triclinic C<sub>12</sub>H<sub>9</sub>Cl<sub>3</sub>N<sub>2</sub>Sn [P-1, No. 2] by r2SCAN+rVV10 => electrons per atom (filled shells, Sn 5p) 1.3, band centre from the valence band top (filled shells, Sn 5p) -3.75 eV, electrons per atom (filled shells, C 2p) 2.8, band centre from the valence band top (filled shells, C 2p) -4.49 eV, electrons per atom (filled shells, Cl 3p) 5.4, band centre from the valence band top (filled shells, Cl 3p) -2.40 eV
HfTi2Al5 [I4/mmm] by DFT (r2SCAN) => electrons per atom (filled shells, Hf 5d) 3.5, band centre from the Fermi level (filled shells, Hf 5d) -2.57 eV, electrons per atom (filled shells, Ti 3d) 3.0, band centre from the Fermi level (filled shells, Ti 3d) -1.45 eV, electrons per atom (filled shells, Al 3p) 2.2, band centre from the Fermi level (filled shells, Al 3p) -3.51 eV
rhombohedral NaBO<sub>2</sub> [R-3c, No. 167] by DFT (r2SCAN) => electrons per atom (filled shells, B 2p) 1.1, band centre from the valence band top (filled shells, B 2p) -5.10 eV, electrons per atom (filled shells, O 2p) 5.0, band centre from the valence band top (filled shells, O 2p) -3.09 eV
orthorhombic intermetallic Na<sub>3</sub>Ba<sub>7</sub>Rh<sub>2</sub> [Cmmm, No. 65] by DFT (r2SCAN) => electrons per atom (filled shells, Ba 5p) 6.0, band centre from the Fermi level (filled shells, Ba 5p) -14.32 eV, electrons per atom (filled shells, Rh 4d) 9.1, band centre from the Fermi level (filled shells, Rh 4d) -1.96 eV